Relaxed structures from a DFT study of these cases:
- (cyclopentadienyl)tris(dimethylamido)hafnium adsorbed on a full inhibitor layer of octylphosphonic acid (bound by OctPO3H2 + OH* → PC8H18O3* + H2O; 4.1 per nm²) on amorphous SiO2 with 4.1 OH per nm²
- the reaction [C8H17O3P]H* + HfCp(NMe2)3 → [C8H17O3P]Hf(C5H5)(NMe2)2* + HNMe2 (HfCp(NMe2)3 = (cyclopentadienyl)tris(dimethylamido)hafnium) at a full inhibitor layer of octylphosphonic acid (bound by OctPO3H2 + OH* → PC8H18O3* + H2O; 4.1 per nm²) on amorphous SiO2 with 4.1 OH per nm²
- (cyclopentadienyl)tris(dimethylamido)hafnium adsorbed on a full inhibitor layer of octylphosphonic acid (bound by OctPO3H2 + OH* → PC8H18O3* + H2O; 4.1 per nm²), less one molecule per cell, on amorphous SiO2 with 4.1 OH per nm²
- the reaction [C8H17O3P]H* + HfCp(NMe2)3 → [C8H17O3P]Hf(C5H5)(NMe2)2* + HNMe2 (HfCp(NMe2)3 = (cyclopentadienyl)tris(dimethylamido)hafnium) at a full inhibitor layer of octylphosphonic acid (bound by OctPO3H2 + OH* → PC8H18O3* + H2O; 4.1 per nm²), less one molecule per cell, on amorphous SiO2 with 4.1 OH per nm²
- the reaction O-H* + HfCp(NMe2)3 → O-Hf(C5H5)(NMe2)2* + HNMe2 (HfCp(NMe2)3 = (cyclopentadienyl)tris(dimethylamido)hafnium) at a full inhibitor layer of octylphosphonic acid (bound by OctPO3H2 + OH* → PC8H18O3* + H2O; 4.1 per nm²), less one molecule per cell, on amorphous SiO2 with 4.1 OH per nm²

They can include metastable forms and reference structures, such as a clean host or a free molecule. Learned potentials proposed many of the starting structures, and made any amorphous part.

A slab (C48H114O72P6Si29), relaxed in r2SCAN+rVV10 with the first 34 atoms held:
269
Lattice="12.0481 0 0 -0.1842 12.0409 0 0 0 35" pbc="T T F"
H 6.495 8.504 6
H 1.397 2.37 6.221
H 5.891 4.253 6.189
H 11.44 11.547 6.236
O 0.269 11.591 6.618
O 0.771 2.226 6.933
O 8.161 3.645 7.092
H 10.633 4.226 7.212
Si 6.606 3.958 7.436
Si 6.571 8.685 7.449
Si 0.771 0.764 7.654
O 7.192 10.182 7.743
H 2.94 4.14 7.884
Si 9.444 3.98 8.027
O 5.941 2.668 8.147
O 7.549 7.546 8.092
O 5.076 8.57 8.086
O 2.237 0.405 8.21
O 6.488 5.182 8.481
O 9.145 0.083 8.704
O 11.695 0.874 8.784
O 9.067 5.368 8.81
O 3.884 10.753 8.875
O 9.703 2.679 8.951
Si 7.654 6.183 8.968
Si 7.948 10.878 9.001
Si 3.326 0.06 9.346
Si 10.2 1.178 9.301
Si 4.285 9.267 9.312
O 8.806 9.659 9.647
O 2.968 8.441 9.835
O 6.863 11.426 10.101
O 5.329 9.28 10.562
O 2.308 11.819 10.685
Si 2.991 4.296 9.33
O 2.938 5.887 9.488
O 4.471 1.171 9.667
Si 5.36 2.53 9.687
O 4.372 3.763 9.977
O 1.785 3.562 10.13
O 7.353 6.428 10.549
Si 2.822 7.03 10.594
O 10.286 1.07 10.906
O 6.473 2.652 10.901
Si 9.224 9.476 11.201
O 1.384 6.851 11.325
O 10.724 9.994 11.408
O 11.704 3.235 11.525
Si 1.272 3.317 11.65
O 4.133 7.017 11.566
O 9.007 3.167 11.746
O 9.007 7.982 11.738
Si 7.116 11.458 11.692
Si 10.414 2.352 11.899
Si 4.952 8.393 11.903
Si 7.672 7.084 11.997
Si 1.999 0.317 12.122
Si 7.58 2.461 12.089
O 8.264 10.421 12.083
O 7.823 0.863 12.152
O 1.964 1.946 12.215
O 0.299 11.868 12.304
O 6.396 7.992 12.505
O 1.619 4.603 12.591
O 5.841 11.058 12.605
Si 11.454 10.601 12.709
Si 1.102 6.139 12.768
O 3.897 9.211 12.833
O 7.967 6.077 13.212
O 0.324 9.377 13.21
O 11.615 6.175 13.33
O 2.716 11.619 13.257
O 10.645 1.828 13.399
O 7.341 2.818 13.687
O 1.865 7.175 13.781
O 10.393 11.193 13.803
Si 3.294 10.252 13.918
Si 5.891 11.163 14.227
Si 1.09 8.508 14.338
Si 10.376 0.638 14.44
O 6.277 0.661 14.517
O 4.123 4.719 14.48
H 3.185 4.576 14.775
Si 11.069 6.674 14.802
O 9.534 7.054 14.816
O 7.139 10.23 14.751
Si 7.458 1.686 14.863
O 6.321 5.706 14.906
Si 7.948 6.367 14.852
O 2.229 9.509 14.891
O 4.529 10.646 14.878
O 8.869 0.885 14.992
O -0.065 7.94 15.318
H 4.477 7.713 15.388
O 1.66 4.555 15.476
O 7.298 7.826 15.487
O 11.498 0.817 15.609
P 4.99 5.405 15.589
H 9.794 9.448 15.72
H 3.092 6.746 15.841
O 11.363 5.5 15.915
P 7.463 9.275 15.94
O 8.441 5.283 16.032
C 4.147 6.923 16.069
O 7.047 2.155 16.381
P 0.565 4.694 16.46
C 9.077 9.667 16.51
H 9.084 10.751 16.66
O 5.143 4.493 16.798
H 4.702 2.948 16.872
H 10.934 3.381 16.938
O 11.959 3.353 16.901
P 11.857 0.145 17.009
O 4.64 1.955 17.03
O 11.655 10.717 17.002
H 2.148 0.103 17.084
O 9.467 3.292 17.122
O 6.424 9.496 17.056
O 5.908 11.923 17.139
H 1.588 1.774 17.214
H 6.183 10.488 17.196
P 6.048 1.355 17.343
H 3.928 9.457 17.268
P 8.687 4.554 17.374
H 2.483 8.503 17.447
H 6.452 4.429 17.493
C 4.301 7.347 17.528
C 1.405 0.757 17.553
H 10.312 1.572 17.681
H 1.557 6.45 17.738
H 5.356 7.496 17.764
H 8.929 7.968 17.849
C 3.504 8.619 17.83
H 10.496 8.775 17.817
C 9.419 8.945 17.823
O 10.732 0.741 17.97
H 3 4.42 17.978
C 1.127 5.472 17.977
O 7.305 4.382 18.066
H 10.355 6.113 18.151
H 3.957 6.531 18.167
C 9.543 5.547 18.607
H 0.27 5.644 18.631
C 2.162 4.572 18.664
H 1.724 3.585 18.841
H 8.173 0.373 18.932
H 8.587 2.072 18.93
H 9.457 10.759 18.935
C 6.48 1.704 19.034
H 8.822 6.263 19.007
C 9.02 9.763 19.048
C 1.486 0.643 19.084
H 7.931 9.89 19.061
H 3.54 0.025 19.235
H 3.317 1.758 19.28
H 6.25 2.736 19.295
H 10.793 3.938 19.315
C 3.424 8.965 19.315
C 7.919 1.337 19.38
H 4.719 4.699 19.442
H 2.789 9.849 19.445
H 0.915 11.706 19.398
H 0.818 1.388 19.533
C 2.894 0.815 19.64
H 5.783 1.062 19.581
H 5.227 10.117 19.618
C 10.058 4.637 19.729
H 5.459 8.386 19.74
H 2.904 8.157 19.842
H 2.77 6.23 19.902
H 11.488 8.522 19.927
C 2.697 5.142 19.979
C 4.766 9.195 20
H 9.235 4.019 20.109
C 4.072 4.58 20.319
H 11.354 10.219 20.323
C 9.473 9.188 20.386
H 3.991 3.501 20.492
H 11.403 6.137 20.501
H 9.102 8.161 20.509
C 10.982 9.224 20.602
H 9.957 0.088 20.692
H 10.247 1.803 20.826
H 6.705 4.75 20.803
H 1.992 4.945 20.794
C 8.166 1.267 20.88
C 10.688 5.399 20.888
C 2.921 0.775 21.165
C 9.623 0.989 21.218
H 8.997 9.77 21.186
H 4.937 0.044 21.35
H 7.53 0.488 21.318
H 0.05 3.833 21.276
H 4.807 6.322 21.34
H 4.803 1.786 21.44
H 7.854 2.209 21.351
H 9.92 5.975 21.417
C 4.746 5.239 21.515
C 4.654 9.256 21.518
H 2.249 11.896 21.513
H 2.311 1.601 21.56
C 6.151 4.692 21.749
H 1.33 8.231 21.651
C 4.322 0.855 21.76
H 6.688 8.646 21.806
H 3.988 10.075 21.818
C 11.413 4.47 21.853
H 4.168 8.339 21.876
H 1.216 9.952 21.928
H 6.447 10.371 21.936
H 6.08 3.625 21.994
C 11.381 8.929 22.043
C 6.003 9.404 22.206
H 10.695 3.785 22.322
H 11.001 7.944 22.34
C 0.836 8.984 22.278
H 4.126 5.105 22.41
H 0.765 5.985 22.445
H 11.601 11.904 22.46
H 7.053 6.463 22.572
C 9.874 0.827 22.709
H 11.884 1.589 22.73
H 10.886 9.653 22.705
C 6.945 5.404 22.84
H 7.961 4.992 22.865
C 0.16 5.204 22.924
C 11.351 0.683 23.048
H 1.725 3.736 23.025
H 9.141 11.991 23.077
H 9.459 1.688 23.25
C 4.355 0.789 23.28
H 6.403 0.157 23.472
H 6.187 1.891 23.495
H 11.524 5.727 23.603
H 3.742 11.877 23.617
H 3.703 1.569 23.69
C 1.08 4.29 23.723
C 1.218 8.778 23.736
C 5.919 9.268 23.719
C 5.755 0.951 23.859
H 2.299 8.847 23.886
H 5.533 8.283 23.995
H 0.893 7.798 24.091
H 5.244 10.015 24.144
H 0.485 3.532 24.247
C 6.326 5.29 24.228
H 2.519 5.812 24.196
H 6.893 9.39 24.195
H 5.33 5.735 24.263
H 1.385 11.704 24.256
H 0.743 9.53 24.372
C 11.614 0.437 24.527
H 6.228 4.243 24.528
H 1.512 1.378 24.632
H 3.592 3.613 24.746
C 1.957 5.032 24.724
H 10.964 11.531 24.824
C 1.051 0.414 24.856
H 6.938 5.797 24.977
H 11.115 1.215 25.117
C 5.772 0.934 25.38
H 1.322 5.555 25.447
C 2.923 4.11 25.454
H 6.783 1.064 25.772
H 5.148 1.733 25.788
H 5.201 12.028 25.766
H 1.236 0.189 25.908
H 2.387 3.331 26.002
H 3.546 4.654 26.167

A slab (C48H114O72P6Si29), relaxed in r2SCAN+rVV10 with the first 34 atoms held:
269
Lattice="12.0481 0 0 -0.1842 12.0409 0 0 0 35" pbc="T T F"
H 6.495 8.504 6
H 1.397 2.37 6.221
H 5.891 4.253 6.189
H 11.44 11.547 6.236
O 0.269 11.591 6.618
O 0.771 2.226 6.933
O 8.161 3.645 7.092
H 10.633 4.226 7.212
Si 6.606 3.958 7.436
Si 6.571 8.685 7.449
Si 0.771 0.764 7.654
O 7.192 10.182 7.743
H 2.94 4.14 7.884
Si 9.444 3.98 8.027
O 5.941 2.668 8.147
O 7.549 7.546 8.092
O 5.076 8.57 8.086
O 2.237 0.405 8.21
O 6.488 5.182 8.481
O 9.145 0.083 8.704
O 11.695 0.874 8.784
O 9.067 5.368 8.81
O 3.884 10.753 8.875
O 9.703 2.679 8.951
Si 7.654 6.183 8.968
Si 7.948 10.878 9.001
Si 3.326 0.06 9.346
Si 10.2 1.178 9.301
Si 4.285 9.267 9.312
O 8.806 9.659 9.647
O 2.968 8.441 9.835
O 6.863 11.426 10.101
O 5.329 9.28 10.562
O 2.308 11.819 10.685
Si 2.987 4.296 9.33
O 2.925 5.886 9.491
O 4.469 1.173 9.666
Si 5.357 2.532 9.685
O 4.371 3.767 9.975
O 1.786 3.556 10.135
O 7.35 6.427 10.549
Si 2.823 7.031 10.596
O 10.285 1.074 10.906
O 6.468 2.655 10.9
Si 9.221 9.474 11.203
O 1.391 6.862 11.341
O 10.724 9.981 11.425
O 11.703 3.239 11.526
O 4.138 7.014 11.561
O 9 3.174 11.736
Si 1.272 3.315 11.655
O 8.999 7.981 11.743
Si 7.115 11.462 11.69
Si 10.408 2.361 11.892
Si 4.95 8.392 11.903
Si 7.666 7.081 11.998
Si 1.997 0.311 12.124
Si 7.576 2.466 12.085
O 8.264 10.425 12.081
O 7.82 0.868 12.151
O 1.96 1.941 12.221
O 0.298 11.862 12.303
O 6.394 7.995 12.506
O 1.623 4.601 12.597
O 5.831 11.067 12.593
Si 11.453 10.599 12.722
Si 1.112 6.139 12.778
O 3.891 9.204 12.833
O 7.952 6.071 13.213
O 0.324 9.381 13.24
O 11.622 6.174 13.333
O 2.709 11.607 13.261
O 10.627 1.84 13.393
O 7.331 2.827 13.683
O 1.87 7.164 13.806
O 10.391 11.206 13.808
Si 3.293 10.243 13.924
Si 5.886 11.172 14.214
Si 10.356 0.653 14.434
Si 1.095 8.5 14.359
O 6.253 0.673 14.503
O 4.069 4.836 14.511
O 7.155 10.258 14.718
H 3.144 4.656 14.831
Si 11.071 6.664 14.804
O 9.536 7.04 14.809
Si 7.437 1.693 14.858
O 6.308 5.726 14.927
Si 7.943 6.371 14.851
O 2.239 9.497 14.911
O 4.536 10.635 14.875
O 8.846 0.89 14.984
O -0.065 7.927 15.334
O 7.306 7.848 15.445
O 1.653 4.503 15.518
O 11.469 0.863 15.605
P 4.992 5.415 15.631
H 4.429 7.725 15.576
H 9.818 9.48 15.626
O 11.36 5.482 15.91
P 7.494 9.295 15.896
O 8.43 5.293 16.043
H 3.146 6.73 16.231
C 4.226 6.909 16.277
O 7.02 2.152 16.38
C 9.119 9.666 16.439
P 0.564 4.71 16.496
H 9.126 10.744 16.63
H 4.655 2.915 16.828
O 5.152 4.422 16.773
P 11.814 0.194 17.008
O 4.596 1.919 16.982
H 10.929 3.405 17.005
O 11.955 3.404 17.028
O 6.48 9.531 17.027
O 11.639 10.766 17.001
O 9.451 3.283 17.11
O 5.894 11.916 17.119
H 2.088 0.116 17.191
H 1.573 1.804 17.151
H 6.217 10.525 17.155
P 6.007 1.346 17.321
P 8.675 4.546 17.376
H 3.763 9.229 17.417
H 6.445 4.39 17.496
C 1.346 0.827 17.568
H 10.234 1.593 17.66
H 1.487 6.571 17.687
C 4.658 7.285 17.695
H 5.729 7.49 17.702
H 9.02 7.917 17.715
H 10.577 8.736 17.662
C 9.501 8.898 17.714
O 10.662 0.766 17.952
C 1.13 5.574 17.964
O 7.297 4.374 18.073
H 3.121 4.733 18.054
H 10.365 6.077 18.164
C 3.885 8.499 18.223
H 4.508 6.428 18.356
H 2.869 8.175 18.485
C 9.541 5.523 18.614
H 0.276 5.714 18.631
C 2.222 4.763 18.674
H 1.889 3.724 18.779
H 9.512 10.688 18.872
H 8.054 0.327 19.006
C 6.392 1.701 19.023
H 8.511 2.017 18.954
H 8.829 6.252 19.008
C 9.148 9.662 18.988
C 1.357 0.841 19.104
H 8.058 9.719 19.091
H 5.267 9.924 19.074
H 3.3 1.745 19.312
H 6.17 2.74 19.27
H 10.775 3.907 19.335
H 3.128 12.037 19.334
C 7.814 1.314 19.414
C 4.522 9.206 19.429
H 0.772 1.697 19.459
H 0.659 11.991 19.486
H 5.67 1.071 19.554
H 11.697 8.429 19.562
C 2.758 0.873 19.694
C 10.029 4.6 19.738
H 3.751 9.801 19.934
H 11.602 10.126 19.947
H 2.719 6.394 19.994
H 5.96 7.689 19.957
H 9.196 3.98 20.089
C 2.552 5.313 20.057
H 4.683 4.995 20.189
C 9.754 9.081 20.264
C 11.28 9.135 20.291
H 9.417 8.048 20.414
H 3.725 3.569 20.536
C 5.198 8.303 20.452
H 11.396 6.044 20.577
C 3.771 4.653 20.696
H 1.682 5.179 20.712
H 9.748 0.011 20.833
C 8.023 1.292 20.921
H 10.134 1.712 20.873
C 10.626 5.344 20.925
H 4.473 7.6 20.882
H 1.724 8.144 20.916
H 9.367 9.648 21.121
H 6.526 9.853 21.139
C 2.753 0.88 21.219
C 9.459 0.96 21.301
H 7.743 2.266 21.348
H 1.691 9.859 21.25
H 7.343 0.558 21.373
H 11.958 3.737 21.442
H 9.856 5.96 21.405
H 4.426 11.858 21.407
H 4.776 1.558 21.479
H 2.109 0.071 21.587
H 2.297 1.812 21.583
C 1.363 8.887 21.637
C 5.864 9.09 21.573
C 11.887 8.854 21.66
C 4.146 0.725 21.813
C 11.231 4.39 21.946
H 7.449 7.695 21.949
H 11.548 7.878 22.027
H 5.103 9.641 22.142
C 3.872 4.921 22.194
H 10.447 3.723 22.328
H 5.324 3.365 22.441
H 3.781 5.998 22.381
H 11.516 9.591 22.383
H 6.01 4.977 22.481
C 6.665 8.207 22.52
H 3.01 4.455 22.689
H 0.662 5.74 22.724
H 11.316 11.783 22.652
C 9.675 0.87 22.804
H 11.74 1.466 22.822
C 5.154 4.379 22.821
H 6.009 7.421 22.908
H 3.091 8.664 22.942
C 2 8.633 22.996
C 11.911 5.094 23.11
H 9.049 0.068 23.215
C 11.129 0.629 23.181
C 4.174 0.662 23.333
H 9.325 1.795 23.283
H 7.942 9.772 23.307
H 1.715 7.654 23.39
H 5.901 11.731 23.453
H 6.166 1.433 23.581
H 1.098 3.411 23.599
H 11.191 5.761 23.598
H 3.681 1.553 23.745
C 7.289 8.975 23.676
H 1.682 9.383 23.726
H 3.397 11.845 23.673
C 5.585 0.559 23.897
C 0.453 4.125 24.128
C 5.126 4.329 24.348
H 7.889 8.326 24.318
H 6.52 9.441 24.298
H 1.013 11.467 24.536
H 11.693 3.529 24.571
C 11.343 0.45 24.678
H 1.339 1.167 24.743
H 4.245 3.755 24.66
H 5.994 3.768 24.707
H 4.274 6.312 24.668
H 2.098 5.34 24.787
H 6.029 6.244 24.822
C 0.762 0.29 25.046
C 5.105 5.696 25.022
H 10.589 11.619 25.021
H 10.921 1.313 25.207
C 1.257 4.799 25.236
C 5.611 0.446 25.415
H 0.082 6.61 25.518
H 4.88 11.602 25.75
H 6.631 0.373 25.797
H 5.141 1.317 25.878
H 1.7 4.025 25.873
H 0.903 0.149 26.119
H 5.005 5.601 26.104
C 0.441 5.756 26.096
H 11.618 5.253 26.523
H 1.037 6.149 26.922

A slab (C51H120HfN3O70P5Si29), relaxed in r2SCAN+rVV10 with the first 34 atoms held:
279
Lattice="12.0481 0 0 -0.1842 12.0409 0 0 0 37.5" pbc="T T F"
H 6.495 8.504 6
H 1.397 2.37 6.221
H 5.891 4.253 6.189
H 11.44 11.547 6.236
O 0.269 11.591 6.618
O 0.771 2.226 6.933
O 8.161 3.645 7.092
H 10.633 4.226 7.212
Si 6.606 3.958 7.436
Si 6.571 8.685 7.449
Si 0.771 0.764 7.654
O 7.192 10.182 7.744
H 2.94 4.14 7.884
Si 9.444 3.98 8.027
O 5.941 2.668 8.148
O 7.549 7.546 8.092
O 5.076 8.57 8.086
O 2.237 0.405 8.21
O 6.488 5.182 8.481
O 9.145 0.083 8.704
O 11.695 0.874 8.784
O 9.067 5.368 8.81
O 3.884 10.753 8.875
O 9.703 2.679 8.951
Si 7.654 6.183 8.968
Si 7.948 10.878 9.001
Si 3.326 0.06 9.347
Si 10.2 1.178 9.301
Si 4.285 9.267 9.312
O 8.806 9.659 9.647
O 2.968 8.441 9.835
O 6.863 11.426 10.101
O 5.329 9.28 10.562
O 2.308 11.819 10.685
Si 3.002 4.289 9.324
O 2.968 5.882 9.473
O 4.472 1.168 9.665
Si 5.363 2.525 9.685
O 4.377 3.758 9.98
O 1.793 3.548 10.111
O 7.336 6.432 10.543
Si 2.832 7.024 10.576
O 10.279 1.08 10.909
O 6.476 2.644 10.893
Si 9.214 9.463 11.199
O 1.376 6.837 11.269
O 10.721 9.965 11.388
O 11.697 3.249 11.478
Si 1.265 3.302 11.625
O 4.126 7.021 11.568
O 8.996 7.969 11.743
Si 7.105 11.451 11.704
O 8.992 3.165 11.777
Si 10.415 2.368 11.897
Si 4.944 8.398 11.908
Si 7.651 7.084 11.99
Si 2.001 0.306 12.123
Si 7.563 2.45 12.096
O 8.245 10.398 12.083
O 7.816 0.855 12.154
O 1.948 1.935 12.21
O 0.312 11.833 12.264
O 6.391 8.006 12.505
O 1.628 4.589 12.56
Si 1.093 6.117 12.701
Si 11.439 10.599 12.682
O 5.847 11.086 12.664
O 3.897 9.215 12.845
O 7.915 6.062 13.197
O 11.6 6.145 13.24
O 0.246 9.356 13.26
O 2.703 11.604 13.268
O 10.704 1.884 13.4
O 7.251 2.799 13.681
O 1.853 7.14 13.726
O 10.369 11.257 13.706
Si 3.277 10.239 13.938
Si 1.065 8.447 14.316
Si 5.879 11.15 14.294
Si 10.397 0.673 14.421
O 4.097 4.637 14.402
O 6.263 0.632 14.684
H 3.189 4.384 14.698
Si 11.064 6.551 14.739
Si 7.901 6.344 14.832
O 9.534 6.941 14.799
O 7.081 10.161 14.806
O 8.857 0.917 14.892
Si 7.447 1.701 14.881
O 6.185 5.883 14.869
O 2.197 9.459 14.878
O 4.497 10.635 14.918
H 9.83 9.385 15.091
H 3.879 7.462 15.312
O -0.055 7.801 15.302
O 1.573 4.153 15.467
P 4.918 5.349 15.536
O 7.42 7.817 15.604
O 11.41 0.643 15.664
O 11.336 5.296 15.756
H 9.246 10.869 15.814
O 8.302 5.125 15.9
P 7.685 9.284 15.945
C 9.376 9.801 15.988
H 11.621 1.49 16.102
C 3.926 6.727 16.118
H 2.91 6.337 16.243
O 7.216 2.232 16.422
P 0.436 4.397 16.375
O 5.189 4.4 16.689
O 11.691 3.101 16.782
H 11.275 9.969 16.851
H 4.886 2.821 17.082
H 10.74 3.339 17.141
H 5.41 7.828 17.194
C 10.287 9.661 17.203
H 3.044 8.969 17.291
O 6.959 9.574 17.27
O 4.947 1.877 17.406
P 8.572 4.92 17.428
C 4.46 7.339 17.406
H 6.731 10.58 17.413
O 6.393 11.977 17.405
H 6.362 4.674 17.518
H 10.391 8.625 17.52
P 6.433 1.409 17.554
H 10.227 6.591 17.559
O 9.428 3.72 17.655
H 1.105 6.249 17.722
H 2.986 4.645 17.864
C 0.907 5.188 17.916
H 0.569 11.281 18.027
H 9.595 11.534 17.989
O 7.177 4.883 18.122
H 4.681 6.539 18.117
H 8.657 7.214 18.085
C 3.512 8.348 18.06
C 9.342 6.362 18.155
C 9.887 10.55 18.373
C 2.131 4.504 18.529
H 4.756 10.041 18.504
H 1.964 3.422 18.567
H 0.046 5.137 18.591
H 2.698 7.805 18.556
H 11.961 0.596 18.749
H 9.095 1.648 18.658
H 3.019 0.279 18.839
H 9.001 10.137 18.87
C 0.112 11.632 18.959
C 4.229 9.262 19.062
C 7.015 1.947 19.15
H 6.906 3.031 19.197
H 11.436 7.424 19.348
H 5.883 7.919 19.34
C 11.018 10.716 19.383
C 8.439 1.527 19.522
H 2.162 1.587 19.623
H 4.603 4.922 19.574
C 9.761 6.117 19.61
H 11.438 9.735 19.618
H 10.288 5.159 19.676
H 3.485 9.783 19.674
H 8.454 0.467 19.795
C 2.53 0.566 19.776
H 6.286 1.523 19.851
C 2.494 5.011 19.922
H 2.453 6.108 19.942
H 11.034 2.348 20.021
C 5.233 8.545 19.959
C 10.664 7.237 20.107
H 6.493 10.283 20.096
C 1.165 11.692 20.057
H 8.876 6.021 20.247
H 10.087 8.164 20.181
H 3.949 3.464 20.284
C 3.892 4.559 20.327
H 1.533 10.676 20.252
H 10.607 11.093 20.327
H 8.834 3.434 20.419
H 7.849 8.226 20.487
H 4.714 7.857 20.64
C 8.987 2.378 20.665
H 1.754 4.664 20.654
H 4.347 1.261 20.774
C 6.14 9.476 20.755
C 3.534 0.547 20.92
C 10.463 2.127 20.932
H 0.99 8.215 20.96
H 3.798 11.597 21.028
H 0.684 12.015 20.989
H 10.62 1.059 21.134
H 6.374 5.441 21.135
C 7.345 8.733 21.32
H 11.905 6.006 21.352
C 11.362 6.957 21.428
H 8.679 10.438 21.399
H 8.406 2.193 21.578
H 1.054 2.589 21.609
H 5.587 9.964 21.568
H 6.112 3.807 21.715
C 4.345 5.042 21.699
H 11.006 4.003 21.848
H 4.098 6.105 21.815
C 0.299 8.058 21.801
H 3.052 0.792 21.871
C 5.845 4.857 21.9
H 11.806 9.003 21.925
H 6.996 7.937 21.989
C 8.331 9.63 22.05
C 11.026 2.935 22.094
H 10.625 6.824 22.23
H 7.177 0.396 22.393
H 9.212 9.077 22.389
C 0.39 2.512 22.48
H 3.792 4.516 22.486
H 2.877 8.849 22.507
H 0.377 1.447 22.747
H 8.286 6.039 22.719
H 1.587 6.765 22.92
H 7.871 10.083 22.931
H 1.111 10.602 22.852
H 10.373 2.819 22.968
H 8.276 4.309 23.021
C 1.111 7.745 23.049
H 9.374 0.48 23.231
C 6.652 0.674 23.295
H 1.145 4.341 23.329
C 6.344 5.257 23.282
H 4.763 11.291 23.303
H 3.023 2.612 23.377
C 7.865 5.261 23.363
C 2.19 8.778 23.362
H 5.958 6.252 23.537
H 10.415 11.281 23.52
C 0.977 3.303 23.641
C 1.647 10.163 23.695
C 5.473 0.065 23.777
H 0.438 7.649 23.91
C 10.037 0.064 23.99
H 5.929 4.568 24.026
H 5.234 8.638 23.957
H 2.452 10.855 23.957
H 7.891 2.33 24.136
C 7.023 1.69 24.21
C 2.27 2.693 24.165
H 2.786 8.412 24.201
H 10.773 0.836 24.262
H 7.625 8.021 24.345
H 8.225 5.442 24.379
H 2.092 1.682 24.542
H 0.24 3.348 24.452
H 0.957 10.119 24.542
C 5.113 0.696 24.988
H 2.703 3.282 24.976
C 5.278 9.049 24.98
H 4.49 9.797 25.075
N 9.117 11.651 25.148
C 6.071 1.706 25.255
C 7.577 8.557 25.305
N 6.576 9.608 25.279
H 8.569 8.961 25.507
Hf 7.101 11.567 25.514
H 4.263 0.452 25.609
H 5.033 8.223 25.665
H 10.593 10.251 25.743
H 6.075 2.364 26.111
H 7.346 7.809 26.079
C 10.047 11.125 26.135
H 10.804 11.875 26.411
H 9.523 10.819 27.042
H 8.277 1.491 27.447
N 7.064 11.698 27.547
H 6.073 9.919 28.02
C 7.778 0.848 28.179
C 6.442 10.82 28.512
H 6.993 1.444 28.67
H 8.523 0.596 28.947
H 5.596 11.304 29.024
H 7.155 10.516 29.294
